{"formula": "sodium plumbite", "sg": "I4/mmm, tetragonal", "xc": "PBEsol", "mean density of states in a window of roughly ±0.2 eV centred on E_F [states/eV per atom]": 0.343}
{"formula": "Mo3NbN4", "sg": "P-6m2, hexagonal", "xc": "RPBE", "mean density of states in a window of roughly ±0.2 eV centred on E_F [states/eV per atom]": 0.349}